Simulation summary

| Crystal | Case | Functional | Remark | Initial-state zinc 1s core-electron binding energy minus its mean value in the film without defects [eV] | Initial-state Zn 1s core-level binding energy shift relative to the same atom in the defect-free structure [eV] |
|---|---|---|---|---|---|
| glassy InGaZnO4 | Zn atom (bonded to 4 O; 3.27 Å from the defect) at an O vacancy (charge +2; the missing O was bonded to 1 In and 3 Zn; nearest metals Zn at 2.2 Å, In at 2.2 Å, Zn at 2.4 Å, Zn at 2.5 Å and Zn at 3.3 Å) | r²SCAN | not checked against measurements; a learned potential made the glass; without the cell's charged background, about 0.2 eV higher per unit of positive charge; with the core hole its sign may differ | -0.08 | 0.13 |
| amorphous In-Ga-Zn oxide (In:Ga:Zn = 3:1:2) | Zn atom (neighbours O at 1.85, 1.89 and 1.96 Å; nearest metal Zn at 2.98 Å; 2.19 Å from the defect) at an O vacancy (charge +2; the missing O was bonded to 1 In and 2 Zn; nearest metals Zn at 2.2 Å, In at 2.6 Å, Zn at 2.9 Å, Zn at 3.2 Å and In at 3.2 Å) | r²SCAN | not checked against measurements; a learned potential made the glass; without the cell's charged background, about 0.2 eV higher per unit of positive charge; with the core hole its sign may differ | 0.94 | 1.41 |
| a-GaZnO (Ga:Zn = 1:5) | Zn atom (bonded to 5 O; to 4 O without the defect; 2.55 Å from the defect) at interstitial H (charge -1; as a hydroxyl; nearest metals Zn at 2.2 Å, Ga at 2.3 Å, Zn at 2.5 Å, Zn at 2.6 Å and Zn at 2.7 Å) | r²SCAN | not checked against measurements; a learned potential made the glass; metals trap two of the electrons, and in HSE06 such forms are almost never as stable as charge +1; includes a lasting rearrangement of the glass; without the cell's charged background, about 0.2 eV higher per unit of positive charge; with the core hole its sign may differ | -0.34 | -0.03 |
| amorphous In-Ga-Zn-O (In:Ga:Zn = 1:1:2) | Zn atom (bonded to 4 O and 1 H; to 4 O without the defect; 1.85 Å from the defect) at interstitial H (charge -1; as H on metal; nearest metals Zn at 1.6 Å, Zn at 1.9 Å, Zn at 2.6 Å, Ga at 2.8 Å and Zn at 3.2 Å) | r²SCAN | not checked against measurements; a learned potential made the glass; usually not the lowest form at this charge; without the cell's charged background, about 0.2 eV higher per unit of positive charge; with the core hole its sign may differ | 0.54 | -0.34 |
| a-InZnO (In:Zn = 1:3) | Zn atom (bonded to 4 O; 3.82 Å from the defect) at an O vacancy (charge +2; the missing O was bonded to 1 In and 3 Zn; nearest metals In at 2.1 Å, Zn at 2.3 Å, Zn at 2.7 Å, Zn at 3.1 Å and Zn at 3.2 Å) | r²SCAN | not checked against measurements; a learned potential made the glass; without the cell's charged background, about 0.2 eV higher per unit of positive charge; with the core hole its sign may differ | 0.27 | -0.08 |
| amorphous In-Ga-Zn-O (In:Ga:Zn = 1:1:4) | Zn atom (bonded to 4 O; 3.68 Å from the defect) at an O vacancy holding one H (charge +1; as H on metal; the missing O was bonded to 1 Ga and 2 Zn; nearest metals Zn at 1.9 Å, Ga at 1.9 Å, Zn at 2.3 Å, Zn at 3.5 Å and In at 3.6 Å) | r²SCAN | not checked against measurements; a learned potential made the glass; without the cell's charged background, about 0.2 eV higher per unit of positive charge; with the core hole its sign may differ | -0.41 | 0.11 |
| amorphous In-Ga-Zn-O (In:Ga:Zn = 1:3:6) | Zn atom (bonded to 4 O; 2.09 Å from the defect) at an O vacancy holding two H (charge +2; as one H on metal and a hydroxyl; the missing O was bonded to 1 Ga and 3 Zn; nearest metals Ga at 1.7 Å, Zn at 2.0 Å, Zn at 2.1 Å, Zn at 2.4 Å and Ga at 3.3 Å) | r²SCAN | not checked against measurements; a learned potential made the glass; includes a lasting rearrangement of the glass; without the cell's charged background, about 0.2 eV higher per unit of positive charge; with the core hole its sign may differ | 0.68 | -0.03 |
| amorphous In-Ga-Zn-O (In:Ga:Zn = 4:2:3) | Zn atom (bonded to 5 O; 3.11 Å from the defect) at an O vacancy (charge 0; the missing O was bonded to 3 In and 1 Zn; nearest metals In at 1.7 Å, In at 2.1 Å, Zn at 2.4 Å, In at 2.7 Å and Zn at 3.1 Å) | r²SCAN | not checked against measurements; a learned potential made the glass; it may ionize in a larger cell; with the core hole its sign may differ | -0.27 | 0.02 |